Computed values

Compound  System  Functional  Remark  Electric quadrupole coupling constant C_Q of the O-17 nucleus [MHz]
low-density a-InGaZnO4 model with ρ = 5.24 g·cm⁻³  O atom (bonded to 3 In and 1 Zn; 3.90 Å from the defect) at an O vacancy (charge +2; the missing O was bonded to 2 In, 1 Ga and 1 Zn; nearest metals Zn at 1.9 Å, Ga at 2.0 Å, In at 2.3 Å, In at 3.1 Å and In at 3.6 Å)  HSE06 on r2SCAN geometries  such values missed their lab check; a learned potential made the glass; includes a lasting rearrangement of the glass  2.49